First-principles data

1. Ba$_3$Sr$_2$Pt [No. 71], (100) face, 8.8 Å slab: DFT (r2SCAN) mean distance to the nearest neighbour 3.414 Å, distance between the film's outermost nuclei 7.017 Å, shortest distance between two atoms 2.977 Å
2. ZrMoGe [No. 62], (010) face, 5.3 Å slab: HISS density of states within about 0.2 eV of the Fermi level 0.665 states/eV per atom
3. Zr4PtCu [P4/mmm], Al substituting for Pt, 1 in 4: PET-OMat-S (machine-learned potential) substitution energy 1.6 eV
4. Sr$_2$As [No. 139], (100) face, 4.8 Å slab: optB88-vdW (remark: doubtful: it includes the strain energy of another functional's geometry) surface energy 0.4 J/m2